First-principles data

DFT-PBEsol predicts that tetragonal Ag<sub>2</sub>Zr<sub>2</sub>Zn (I4/mmm) has a lowest zone-center optical phonon frequency (negative if imaginary) of 86.98 cm⁻¹.

HSE12s gives tetragonal Ti<sub>4</sub>PdAg<sub>3</sub> (P4/mmm) (same cell size and shape as Sc<sub>4</sub>PdAg<sub>3</sub>) a computed bandgap energy of 0.00 eV.

r²SCAN+SOC gives orthorhombic Cs<sub>2</sub>Pb<sub>2</sub>I<sub>3</sub>Cl<sub>2</sub>Br (Amm2) a conduction-band effective mass of 0.17 m₀.

DFT-r2SCAN gives trigonal ordered Mg<sub>0.5</sub>Zn<sub>0.5</sub>S (P3m1) (biaxially strained by -1.2% in the (0001) plane) an average volume per atom of 20.7 A^3/atom.

DFT-r2SCAN gives orthorhombic GaTaO<sub>4</sub> (Cmmm) (uniaxial [100] strain of +1%) a strain energy E<sub>s</sub> of 1.775 meV per atom and a uniaxial stress (tension positive) of 5.476 GPa.

optB88-vdW predicts that orthorhombic Li<sub>2</sub>TiO<sub>3</sub> (Imm2) (remark: doubtful) has a conduction-band effective mass of 1.60 m₀.

DFT (LDA) gives hexagonal AgZn<sub>5</sub> (P-62m) a N(E) within ~0.4 eV of E<sub>F</sub> of 0.170 states/eV per atom.

DFT-r2SCAN predicts that orthorhombic Rb<sub>2</sub>AgBi (Cmcm) has an enthalpy of formation of -0.41 eV atom⁻¹.

TASK predicts that rhombohedral SrB<sub>2</sub>SiO<sub>6</sub> (R-3) (same cell size and shape as CaB<sub>2</sub>SiO<sub>6</sub>) has a computed bandgap energy of 7.79 eV.

AK13 predicts that ScSeCl (Pmmn) has a conduction-band effective mass of 1.39 m₀.

DFT (LDA) gives monoclinic CaZnP (C2/m) (uniaxial [010] strain of +1%) a computed bandgap energy of 0.62 eV.

r²SCAN+rVV10 gives tetragonal WPtAu (I4mm) (same cell size and shape as WPtNi) a ρλ figure of merit for c-axis transport of 12.10 10⁻¹⁶ Ω m².

DFT-HSE06 predicts that rhombohedral ordered Ge<sub>0.75</sub>Si<sub>0.25</sub> (R-3m) (remark: doubtful: it includes the strain energy of another functional's geometry) has an enthalpy of formation of 0.01 eV atom⁻¹.

PET-MAD-S 1.6 (machine-learned potential) predicts that trigonal RaCd<sub>2</sub>Sb<sub>2</sub> (P-3m1) (P = 6 GPa) (remark: without LO-TO splitting) has an ω<sub>max</sub>(Γ) of 165 cm⁻¹.

optB86b-vdW gives rhombohedral ordered Sn<sub>0.25</sub>Ge<sub>0.75</sub> (R3m) a N(E) within ~0.2 eV of E<sub>F</sub> of 0.078 states/eV per atom.

DFT-PBEsol predicts that trigonal TiMo<sub>2</sub>AlN<sub>4</sub> (P3m1) (remark: without LO-TO splitting) has an ω<sub>max</sub>(Γ) of 804 cm⁻¹.

DFT-r2SCAN gives cubic CuZn<sub>3</sub>Te<sub>4</sub> (P-43m) (biaxially strained by +1% in the (110) plane) (remark: without LO-TO splitting) an ω<sub>max</sub>(Γ) of 178 cm⁻¹.

r²SCAN+SOC predicts that monoclinic Ge<sub>4</sub>Si<sub>3</sub>C (Pm) has an average volume per atom of 18.7 A^3/atom.

DFT-r2SCAN gives trigonal AuCuGa (P3m1) a basal-plane resistivity scaling figure of merit (ρ<sub>0λ</sub>) of 9.387 10⁻¹⁶ Ω m² and a ρλ figure of merit for c-axis transport of 11.17 10⁻¹⁶ Ω m².

DFT-HSE06 predicts that tetragonal Sc<sub>2</sub>InAl<sub>2</sub>N<sub>5</sub> (I4mm) has a computed min. direct gap of 1.907 eV.

DFT-PBEsol gives tetragonal AgIn<sub>4</sub>AlSe<sub>8</sub> (P-42m) an elastic stiffness constant C<sub>33</sub> of 36.90 GPa, an elastic stiffness constant C<sub>44</sub> of 18.37 GPa, a Poisson's ratio (Voigt–Reuss–Hill average) of 0.282, a polycrystalline longitudinal elastic wave velocity v<sub>l</sub> of 3.064 km/s, a transverse wave speed c<sub>T</sub> in a polycrystalline solid of 1.687 km/s and an elastic-constant Debye temperature T<sub>D</sub> of 185.9 K.

DFT-HSE06 gives cubic FePbF<sub>6</sub> (Fm-3m) a computed bandgap energy of 0.00 eV.

MACE-MPA-0 (machine-learned potential) gives cubic Ag<sub>6</sub>SbAsO<sub>8</sub> (P23) an ω<sub>max</sub>(Γ) of the simulation cell of 686.7 cm⁻¹.

MACE-MPA-0 (machine-learned potential) gives tetragonal BaCuSn<sub>3</sub> (I4mm) (biaxially strained by +0.5% in the (100) plane) a lowest zone-center optical phonon frequency (negative if imaginary) of 57.19 cm⁻¹.

r²SCAN-L gives cubic Cu<sub>2</sub>Al (Fm-3m) a N(E) within ~0.2 eV of E<sub>F</sub> of 0.399 states/eV per atom and a Fermi velocity averaged over the Fermi surface of 10.79 10⁵ m/s.

PET-MAD-S 1.6 (machine-learned potential) gives trigonal Mo<sub>2</sub>ZrCN<sub>2</sub> (P3m1) (same cell size and shape as Hf<sub>2</sub>ZrCN<sub>2</sub>) (remark: without LO-TO splitting) an ω<sub>max</sub>(Γ) of 520 cm⁻¹.

SevenNet-l3i5 (machine-learned potential) gives cubic YAl (Pm-3m) an average volume per atom of 23.4 A^3/atom.

DFT-r2SCAN predicts that Ag7Sn (Fm-3m) (+1.5% biaxial strain in the (111) plane) has an a-axis length of 8.370 Å, a theoretical density of 9.903 g/cm³, an average nearest-neighbour interatomic distance of 2.933 Å, a shortest center-to-vertex distance in the Ag coordination polyhedron of 2.933 Å, a longest Ag–X distance (X = first-shell neighbor) of 2.985 Å and a lattice strain perpendicular to the (111) planes of -1.135 %.

DFT-PBEsol gives tetragonal Sc<sub>3</sub>TiIn<sub>4</sub> (I4/mmm) (same cell size and shape as LuSc<sub>3</sub>In<sub>4</sub>) a N(E) within ~0.2 eV of E<sub>F</sub> of 0.796 states/eV per atom and a degree of spin polarisation around E<sub>F</sub> of 11.94 %.

MACE-MPA-0 (machine-learned potential) predicts that tetragonal In<sub>3</sub>NbTe<sub>2</sub> (I4/mmm) (remark: doubtful: it relaxed to a cell whose proportions differ from the given one's by over 8%) has a lowest zone-center optical phonon frequency (negative if imaginary) of -59.21 cm⁻¹.

PET-OMat-S (machine-learned potential) gives HfNb3C4 (Pm-3m) an enthalpy of formation of -0.65 eV atom⁻¹.

DFT-HSE06 predicts that VW2NbSi8 (P4/mmm) has an average volume per atom of 13.4 A^3/atom.